Formula; Symmetry; Case; Theory; Remark; Result
a-InGaZnO4 (cooling rate 270 K/ps); -; "O atom (bonded to 2 Ga and 1 Zn; 3.94 Å from the defect) at an O vacancy holding one H (charge +1; as H on metal; the missing O was bonded to 2 In, 1 Ga and 1 Zn; nearest metals Ga at 1.8 Å, In at 2.2 Å, In at 2.3 Å, Zn at 2.4 Å and In at 3.6 Å)"; DFT (r2SCAN); "such values missed their lab check; a learned potential made the glass"; "electric quadrupole coupling constant C_Q of the O-17 nucleus 5.73 MHz; asymmetry parameter of the nuclear quadrupole interaction 0.41"
one fluorine atom incorporated on the rhodium sublattice of RhAl at 0.2 Å below the Al/Rh-terminated (110) face; -; F relaxes off the site; r²SCAN+rVV10 on rescaled rev-vdW-DF2 geometries; the same calculation in rev-vdW-DF2 missed its lab check on pure metals; "substitution energy of F for Rh (F referenced to gas-phase HF minus ½ H2, Rh to solid Rh) 0.47 eV; energy of segregation from the corresponding site 4.3 Å deep to this site (negative if favorable) -2.89 eV"
electron-impact cracking of VO2F gas to VO2⁺ + F + 2e⁻; -; -; ωB97M-V//ωB97X-D3(BJ); not checked against measurements; thermochemical threshold at 0 K 14.29 eV
amorphous In-Ga-Zn oxide (In:Ga:Zn = 1:1:2); -; "In atom (neighbours O at 2.05, 2.09, 2.14 and 2.21 Å; nearest metal In at 3.06 Å; 2.27 Å from the defect) at an O vacancy (charge +1; the missing O was bonded to 2 In and 2 Zn; nearest metals Zn at 2.0 Å, In at 2.1 Å, In at 2.3 Å, Zn at 2.5 Å and In at 3.2 Å)"; LAK on r²SCAN geometries; "not checked against measurements; a learned potential made the glass; the isotropic part lacks core polarization; this form is never the stable one in HSE06"; "¹¹⁵In isotropic hyperfine coupling constant 613 MHz; ¹¹⁵In hyperfine interaction along the principal axis of weakest coupling 594 MHz; ¹¹⁵In hyperfine interaction along the principal axis of second-strongest coupling 599 MHz; principal hyperfine parameter A_ii of ¹¹⁵In (largest in magnitude) 646 MHz"
Cp adsorbed on Si-terminated ZrSi2(021) (axes c < a < b); -; -; optB88-vdW//rev-vdW-DF2; the same calculation in rev-vdW-DF2 missed its lab check; E_form using CH4 gas and H2 gas as references 4.99 eV
2H-WS2; P63/mmc; Bi on W's site; DD-RSH-CAM; "a charge may not be stable; this method missed its lab check"; q_min (lowest stable charge state) -2 e
AlIr; Pm-3m; substrate-free layer, 0.64 nm thick, parallel to the (110) plane, 3 atomic layers, with 7.9 Cl atoms/nm² adsorbed in an ordered layer on the top face; PBEsol + non-self-consistent spin-orbit coupling on rescaled r²SCAN geometries; -; density of states at the Fermi energy per conductor atom 0.485 states/(eV atom)
bare ruthenium(0001); -; "reaction [C4H7O]* + HfI4 → I* + [C4H7O]HfI3* at a full inhibitor layer of butanal (bound by butanal → C4H7O* + ½ H2; 3.8 per nm²), 1.57 nm² cell, gas at 10 Pa"; transition-state theory on r²SCAN+rVV10; "not checked against measurements; from a constrained structure, not a true saddle; the top may be a constrained point on the way into the layer; with estimated vibrations"; "Arrhenius activation energy of the surface reaction starting from the adsorbed state at 250 °C 0.32 eV; log10 A (s⁻¹), reaction from the adsorbed state, 250 °C 13.0; lg(k/s⁻¹) for the reaction starting from the adsorbed state, 250 °C 9.9; log10 of the backward rate constant (s⁻¹) at 250 °C -0.6; log10 of the forward turnover frequency in s⁻¹ at 250 °C, neglecting the reverse reaction 1.0"
Br transfer from adsorbed Al(CH3CH(CH2)CH3)3Br to the Al-terminated Al3Ti(110) surface to leave adsorbed Al(CH3CH(CH2)CH3)3; -; -; RPBE//rev-vdW-DF2; -; E_TS − E_IS, with the adsorbed reactant as initial state 0.38 eV
amorphous Al2O3 with 7.2×10¹⁴ OH/cm²; -; "reaction O-[C4H12NSi]* + AlMe3 → O-AlMe2* + [C4H12NSi]Me (AlMe3 = trimethylaluminium) at a full inhibitor layer of bis(dimethylamino)dimethylsilane (bound by SiMe2(NMe2)2 + H* → SiC4H12N* + C2H7N; 1.8 per nm²), less one molecule per cell,, 1.11 nm² cell, gas at 10 Pa"; transition-state theory on rev-vdW-DF2//r²SCAN+rVV10; "not checked against measurements; from a constrained structure, not a true saddle; one patch of a glass that a learned potential made; other bonds change too; the slab has a lower form; with estimated vibrations"; lg(k/s⁻¹) for the reaction starting from the adsorbed state, 250 °C 0.1
amorphous ternary oxide containing indium and zinc in a mole ratio of 1 to 1; -; "In atom (bonded to 5 O; to 6 O without the defect; 2.69 Å from the defect) at an O vacancy (charge +2; the missing O was bonded to 3 In and 1 Zn; nearest metals Zn at 2.1 Å, In at 2.4 Å, In at 2.6 Å, In at 2.7 Å and Zn at 2.8 Å)"; DFT (r2SCAN); "not checked against measurements; a learned potential made the glass; without the cell's charged background, about 0.2 eV higher per unit of positive charge; with the core hole its sign may differ"; "In 1s XPS binding energy shift (initial-state approximation) referenced to the mean of all In sites in the defect-free film -0.14 eV; initial-state In 1s core-level binding energy shift relative to the same atom in the defect-free structure 0.08 eV"
gas-phase reaction SbH2(SMe) → SbH + MeSH; -; -; r²SCAN-D4//PBE0-D3(BJ); "not checked against measurements; the products need a change of spin"; ΔH‡ (298 K), one step 143.3 kJ/mol
zinc-blende GaAs; -; Ni interstitial, net spin 1 μB at charge +1 and 0 μB at charge 0, in a metastable form at charge 0; HISS; this method missed its lab check; "donor level (+/0) above E_v 1.00 eV; donor level (+/0) below E_c 0.72 eV"
clean (001) facet of m-HfO2; -; etch step CH3Cl(g) → CH3 (on 1 O) + Cl (on 2 Hf) (CH3Cl breaking its C-Cl bond), 1.06 nm² cell; r²SCAN+rVV10; "not checked against measurements; the surface is metastable, as it has a lower form"; "E_a from the adsorbed state 1.72 eV; transition-state energy relative to the separated reactants 0.79 eV; reverse reaction barrier 2.89 eV"
tetragonal (P42/nmc) HfO2 with Eu on 6.25% of the cation sites and compensating vacancies on 1.56% of the O sites; -; stress-free, one quasi-random Hf30Eu2O63 cell; DFT (r2SCAN); "not checked against measurements; the tetragonal cell is distorted, and is tetragonal only on average"; "pseudocubic short-axis length 5.100 angstrom; median of the three pseudocubic lattice parameters 5.112 angstrom; largest of the three pseudocubic cell lengths 5.186 angstrom"
InGaZnO4 (R3m) with Sn on 4% of the Ga sites (4.9×10²⁰ cm⁻³); -; crystal with Ga and Zn in separate layers, periodic array of neutral dopants, at the undoped r2SCAN lattice, no spin-orbit coupling; TASK on r²SCAN geometries; not checked against measurements; electron Fermi energy referenced to the conduction band edge 0.688 eV